First-principles data

We ran DFT-r2SCAN on ZnO (P63mc) with Al on 1.39% of the Zn sites (5.9×10²⁰ cm⁻³) (periodic array of neutral dopants, at the undoped r2SCAN lattice) (remark: not checked against measurements) and found that its change from spin-orbit coupling in the Fermi level's depth in the band (undoped host with as many electrons in rigid bands) is 0.000 eV. When ZnO:Sb (P6₃mc) with [Sb] = 5.9×10²⁰ cm⁻³ (1.39% of Zn sites) (neutral dopant in a 3m configuration, repeated periodically, cell clamped at the dopant-free r2SCAN lattice) is calculated with DFT-r2SCAN (remark: not checked against measurements; another form is close in energy, and other methods may prefer it), the change from spin-orbit coupling in the Fermi level's depth in the band (undoped host with as many electrons in rigid bands) is 0.000 eV. We ran DFT-r2SCAN on β-Ga2O3 (space group C2/m) doped with 6.3×10²⁰ cm⁻³ Hf substituting for 1.67% of the Ga (periodic array of neutral dopants, site beside 6 O, at the undoped r2SCAN lattice) (remark: not checked against measurements) and found that its change from spin-orbit coupling in the Fermi level's depth in the band (undoped host with as many electrons in rigid bands) is 0.000 eV. We ran DFT-r2SCAN on the P42/mnm phase of SnO2 in which tungsten substitutes for 2.08% of the tin atoms (5.7×10²⁰ dopants per cm³) (host at its undoped r2SCAN lattice constants, with an ordered array of neutral impurities) (remark: not checked against measurements) and found that its change from spin-orbit coupling in the Fermi level's depth in the band (undoped host with as many electrons in rigid bands) is -0.001 eV. When SiGe (F-43m) with Ga on 3.12% of the Ge sites (7.3×10²⁰ cm⁻³) (ordered alloy, periodic array of neutral dopants, at the undoped r2SCAN lattice) is calculated with DFT-r2SCAN (remark: not checked against measurements), the change from spin-orbit coupling in the Fermi level's depth in the band (undoped host with as many holes in rigid bands) is 0.055 eV. We ran DFT-r2SCAN on Si3Ge (P-4m2) doped with antimony to 2.5×10²⁰ cm⁻³ (2.08% of the germanium sites) (periodically doped ordered alloy, neutral impurities, r2SCAN cell parameters from before doping) (remark: not checked against measurements) and found that its change from spin-orbit coupling in the Fermi level's depth in the band (undoped host with as many electrons in rigid bands) is 0.000 eV. We ran DFT-r2SCAN on 3C-SiC (space group F-43m) with 1.56% of the Si atoms replaced by Te (7.6×10²⁰ cm⁻³) (host at its undoped r2SCAN lattice constants, with an ordered array of neutral impurities) (remark: not checked against measurements) and found that its change from spin-orbit coupling in the Fermi level's depth in the band (undoped host with as many electrons in rigid bands) is 0.000 eV. We ran DFT-r2SCAN on heavily arsenic-doped 3C-SiC (F-43m, doping concentration 1.5×10²¹ cm⁻³, 3.12% C-site substitution) (host at its undoped r2SCAN lattice constants, with an ordered array of neutral impurities) (remark: not checked against measurements) and found that its change from spin-orbit coupling in the Fermi level's depth in the band (undoped host with as many electrons in rigid bands) is 0.000 eV. We ran DFT-r2SCAN on SiGe (F-43m) with P on 6.25% of the Ge sites (1.5×10²¹ cm⁻³) (ordered alloy, periodic array of neutral dopants, at the undoped r2SCAN lattice) (remark: not checked against measurements) and found that its change from spin-orbit coupling in the Fermi level's depth in the band (undoped host with as many electrons in rigid bands) is 0.000 eV. We ran DFT-r2SCAN on 3C-SiC (F-43m) with N on 1.56% of the C sites (7.6×10²⁰ cm⁻³) (periodic array of neutral dopants, at the undoped r2SCAN lattice) (remark: not checked against measurements) and found that its change from spin-orbit coupling in the Fermi level's depth in the band (undoped host with as many electrons in rigid bands) is 0.000 eV. We ran DFT-r2SCAN on bulk ZnO (P63mc) in which indium occupies 6.25% of the zinc positions (impurity density 2.6×10²¹ cm⁻³) (host at its undoped r2SCAN lattice constants, with an ordered array of neutral impurities) (remark: not checked against measurements) and found that its change from spin-orbit coupling in the Fermi level's depth in the band (undoped host with as many electrons in rigid bands) is 0.000 eV. We ran r2SCAN on r2SCAN+rVV10 geometries on 2H-phase WS2 (P63/mmc) with 2% Ta-for-W substitution (dopant concentration 3.7×10²⁰ cm⁻³) (layered bulk crystal, periodically repeated neutral dopants, lattice parameters fixed at the undoped r2SCAN+rVV10 values) (remark: not checked against measurements) and found that its change from spin-orbit coupling in the Fermi level's depth in the band (undoped host with as many holes in rigid bands) is -0.001 eV.